DFT results

Q: What does r2SCAN+rVV10 give for CuNiF6 [R-3]?
A: The enthalpy of formation is -1.82 eV per atom.